Calculated properties

With transition-state theory on rev-vdW-DF2 on r2SCAN+rVV10 geometries, we obtain for one H2 molecule in amorphous GeS2 (remark: not checked against measurements; a learned potential made the glass; uncertain by an order of magnitude or more; a real film may be far more permeable; in some cells the top is approximate, as no saddle converged, or one of the path's saddles is unconfirmed, so the barrier may be too low) a log₁₀[P/(mol m⁻¹ s⁻¹ Pa⁻¹)] for the dilute gas at 25 °C, 5-cell median of -16.7, a log₁₀[P/(mol m⁻¹ s⁻¹ Pa⁻¹)] for the dilute gas at 200 °C, 5-cell median of -15.2 and a log₁₀[P/(mol m⁻¹ s⁻¹ Pa⁻¹)] for the dilute gas at 400 °C, 5-cell median of -14.5.
With r2SCAN on r2SCAN+rVV10 geometries, we obtain for a surface Co atom (bonded to 9 Co, and to O of the adsorbate; 0.2 Å above the adsorbate-free surface's top heavy atom) beside intact adsorbed HCOOH on clean Co(0001) (coverage 1.19 per nm²) a ground-state Bader charge of Co of 0.18 e, a Co Bader charge (core-hole state, incl. hole charge) of 0.07 e, a local spin magnetic moment on Co in the ground state of 1.84 μB and a local spin moment of Co in the presence of the core hole of 0.56 μB.